[transition-state theory on optB88-vdW//r²SCAN+rVV10] amorphous SiO2 with 4.1 OH/nm², reaction [C2H3O2]* + CoCp(CO)2 → [C2H3O2]Co(C5H5)(CO)* + CO (CoCp(CO)2 = dicarbonyl(cyclopentadienyl)cobalt) at a full inhibitor layer of acetic acid (bound by AcOH + OH* → C2H3O2* + H2O; 3.4 per nm²), lateral cell area 1.45 nm², under 10 Pa of gas (remark: not checked against measurements; one patch of a glass that a learned potential made; the slab has a lower form; with estimated vibrations): Arrhenius-form activation energy for release of the gaseous product from the surface at 250 °C = 0.38 eV, base-10 logarithm of the product desorption rate constant in s⁻¹ at 250 °C = 11.2
[transition-state theory on r²SCAN+rVV10] a-WO3 with 4.1 OH/nm² (W native oxide model), reaction O-H* + Hf(NMe2)4 → O-Hf(NMe2)3* + HNMe2 (Hf(NMe2)4 = tetrakis(dimethylamido)hafnium) at a full inhibitor layer of 3-hexyne (bound by hexyne + H* → C6H11*; 2.7 per nm²), less one molecule per cell,, lateral cell area 1.46 nm², under 10 Pa of gas (remark: not checked against measurements; one patch of a glass that a learned potential made; other bonds change too; with estimated vibrations): Arrhenius-form activation energy for release of the gaseous product from the surface at 250 °C = 0.62 eV, base-10 logarithm of the Arrhenius A factor for release of the gaseous product from the surface, in s⁻¹, at 250 °C = 17.2, base-10 logarithm of the product desorption rate constant in s⁻¹ at 250 °C = 11.1
[transition-state theory on rev-vdW-DF2//r²SCAN+rVV10] TiN(111) capped with a complete NH layer in place of the next N layer, reaction Ru(dmbd)(CO)3 → Ru(dmbd)(CO)2* + CO (Ru(dmbd)(CO)3 = tricarbonyl(2,3-dimethylbutadiene)ruthenium), lateral cell area 0.93 nm², under 10 Pa of gas (remark: not checked against measurements; a product has no bond to the surface, and might desorb): Arrhenius-form activation energy for release of the gaseous product from the surface at 250 °C = 0.11 eV, base-10 logarithm of the product desorption rate constant in s⁻¹ at 250 °C = 12.8
[transition-state theory on rev-vdW-DF2//r²SCAN+rVV10] amorphous HfO2 bearing 6.7 fluorine atoms per square nanometer, reaction F* + MoOCl4 → Cl* + MoOFCl3, lateral cell area 1.19 nm², under 10 Pa of gas (remark: not checked against measurements; one patch of a glass that a learned potential made; the slab has a lower form; with estimated vibrations): Arrhenius-form activation energy for release of the gaseous product from the surface at 250 °C = 1.14 eV, base-10 logarithm of the product desorption rate constant in s⁻¹ at 250 °C = 7.4
[transition-state theory on optB88-vdW//r²SCAN+rVV10] model native oxide of Mo: a-MoO3, 4.1 OH nm⁻², reaction O-H* + Ru(EtCp)2 → O-Ru(EtCp)* + EtCpH (Ru(EtCp)2 = bis(ethylcyclopentadienyl)ruthenium) at a full inhibitor layer of pyridine (bound by pyridine → C5H4N* + H*; 2.0 per nm²), less one molecule per cell,, lateral cell area 1.46 nm², under 10 Pa of gas (remark: not checked against measurements; a structure isn't fully relaxed; one patch of a glass that a learned potential made; with estimated vibrations): Arrhenius-form activation energy for release of the gaseous product from the surface at 250 °C = 1.10 eV, base-10 logarithm of the product desorption rate constant in s⁻¹ at 250 °C = 8.0
[transition-state theory on rev-vdW-DF2//r²SCAN+rVV10] Co native oxide surface model: wurtzite CoO(0001), 5.7 OH/nm², all bridging, reaction Ru(tmm)(CO)3 → C7H5O3Ru* + H* (by C-H scission, and then H2O leaves to the gas; Ru(tmm)(CO)3 = tricarbonyl(trimethylenemethane)ruthenium) at a full inhibitor layer of (dimethylamino)trimethylsilane (bound by SiMe3(NMe2) + H* → SiC3H9* + C2H7N; 2.8 per nm²), lateral cell area 1.40 nm², under 10 Pa of gas (remark: not checked against measurements; this method nearly closes the oxide's gap; with estimated vibrations): Arrhenius-form activation energy for release of the gaseous product from the surface at 250 °C = 1.06 eV, base-10 logarithm of the product desorption rate constant in s⁻¹ at 250 °C = 6.6
[transition-state theory on r²SCAN+rVV10] (110) face of silicon in which every outermost atom carries one hydrogen atom, reaction Si-H* + MoCl5 → Si-MoCl4* + HCl, lateral cell area 1.25 nm², under 10 Pa of gas (remark: not checked against measurements): Arrhenius-form activation energy for release of the gaseous product from the surface at 250 °C = 0.10 eV, base-10 logarithm of the Arrhenius A factor for release of the gaseous product from the surface, in s⁻¹, at 250 °C = 13.8, base-10 logarithm of the product desorption rate constant in s⁻¹ at 250 °C = 12.8
[transition-state theory on r²SCAN+rVV10] bare Cu(111) slab, reaction C8H17S* + H2O → OctSH + OH* at a full inhibitor layer of 1-octanethiol (bound by OctSH → C8H17S* + ½ H2; 6.1 per nm²), lateral cell area 1.48 nm², under 10 Pa of gas (remark: this method missed its lab check on layers' densities and losses): Arrhenius-form activation energy for release of the gaseous product from the surface at 250 °C = 1.48 eV, base-10 logarithm of the Arrhenius A factor for release of the gaseous product from the surface, in s⁻¹, at 250 °C = 21.2, base-10 logarithm of the product desorption rate constant in s⁻¹ at 250 °C = 7.0
[transition-state theory on rev-vdW-DF2//r²SCAN+rVV10] bare noncrystalline Al2O3, reaction Ru(PhEt)(Et-chd) → Ru(PhEt)* + Et-chd (Ru(PhEt)(Et-chd) = (1-ethyl-1,4-cyclohexadiene)(ethylbenzene)ruthenium), lateral cell area 1.11 nm², under 10 Pa of gas (remark: this method missed its lab check on desorption; one patch of a glass that a learned potential made): Arrhenius-form activation energy for release of the gaseous product from the surface at 250 °C = 0.76 eV, base-10 logarithm of the product desorption rate constant in s⁻¹ at 250 °C = 9.4
[transition-state theory on r²SCAN+rVV10] amorphous Si3N4 with 4.3 NH2 and 4.3 NH per nm², carrying the product of N-H* + Ru(acac)3 → N-Ru(acac)2* + Hacac, reaction Ru(acac)2* + H2 → RuH(acac)* + Hacac, lateral cell area 2.33 nm², under 10 Pa of gas (remark: not checked against measurements; its edge-sharing tetrahedra may be unusually reactive; one patch of a glass that a learned potential made; the slab has a lower form): Arrhenius-form activation energy for release of the gaseous product from the surface at 250 °C = 1.09 eV, base-10 logarithm of the Arrhenius A factor for release of the gaseous product from the surface, in s⁻¹, at 250 °C = 17.4, base-10 logarithm of the product desorption rate constant in s⁻¹ at 250 °C = 6.9
[transition-state theory on optB88-vdW//r²SCAN+rVV10] OH-terminated disordered RuO2 layer on Ru(0001) at 3.8 OH/nm², modelling native ruthenium oxide, reaction O-H* + Ru(acac)3 → O-Ru(acac)2* + Hacac (Ru(acac)3 = tris(acetylacetonato)ruthenium), lateral cell area 1.57 nm², under 10 Pa of gas (remark: not checked against measurements; its electronic state is in doubt; one patch of a glass that a learned potential made): Arrhenius-form activation energy for release of the gaseous product from the surface at 250 °C = 1.35 eV, base-10 logarithm of the product desorption rate constant in s⁻¹ at 250 °C = 5.7
[transition-state theory on HSE06-D3(BJ)//r²SCAN+rVV10] hydroxylated monoclinic ZrO2(-111) with 4.5 bridging OH nm⁻², reaction [C2H5O]* + MoCl5 → Cl* + [C2H5O]MoCl4 at a full inhibitor layer of ethanol (bound by EtOH + OH* → C2H5O* + H2O; 4.5 per nm²), lateral cell area 1.33 nm², under 10 Pa of gas (remark: not checked against measurements; in the adsorbed product the ligand only bridges to the surface; with estimated vibrations): Arrhenius-form activation energy for release of the gaseous product from the surface at 400 °C = 1.57 eV, base-10 logarithm of the product desorption rate constant in s⁻¹ at 400 °C = 7.5
[transition-state theory on r²SCAN+rVV10] hydroxylated hexagonal La2O3(0001) slab with a surface OH concentration of 10.0 nm⁻², reaction [C6H6N]* + MoCl5 → Cl* + [C6H6N]MoCl4 at a full inhibitor layer of aniline (bound by aniline + OH* → C6H6N* + H2O; 3.3 per nm²), lateral cell area 1.20 nm², under 10 Pa of gas (remark: not checked against measurements; other bonds change too; the slab has a lower form; the surface has many forms, and lower ones may exist; with estimated vibrations): Arrhenius-form activation energy for release of the gaseous product from the surface at 400 °C = 0.95 eV, base-10 logarithm of the Arrhenius A factor for release of the gaseous product from the surface, in s⁻¹, at 400 °C = 19.8, base-10 logarithm of the product desorption rate constant in s⁻¹ at 400 °C = 12.7
[transition-state theory on r²SCAN+rVV10] bare Ru(0001) slab, reaction C3H8ClSi* + H2O → SiMe3Cl + OH* at a full inhibitor layer of chlorotrimethylsilane (bound by SiMe3Cl → SiC3H8Cl* + ½ H2; 2.5 per nm²), lateral cell area 1.57 nm², under 10 Pa of gas (remark: this method missed its lab check on layers' densities and losses; other bonds change too; some of the layer's molecules broke further as it was packed): Arrhenius-form activation energy for release of the gaseous product from the surface at 250 °C = 0.74 eV, base-10 logarithm of the Arrhenius A factor for release of the gaseous product from the surface, in s⁻¹, at 250 °C = 16.2, base-10 logarithm of the product desorption rate constant in s⁻¹ at 250 °C = 9.1
[transition-state theory on rev-vdW-DF2//r²SCAN+rVV10] bare Mo(110) slab, reaction C8H20NSi* + H2 → SiMe2(nBu)(NMe2) + H* at a full inhibitor layer of butyl(dimethylamino)dimethylsilane (bound by SiMe2(nBu)(NMe2) → SiC8H20N* + ½ H2; 2.0 per nm²), lateral cell area 1.54 nm², under 10 Pa of gas (remark: r2SCAN+rVV10 missed its lab check on layers' densities and losses): Arrhenius-form activation energy for release of the gaseous product from the surface at 250 °C = 0.92 eV, base-10 logarithm of the product desorption rate constant in s⁻¹ at 250 °C = 10.8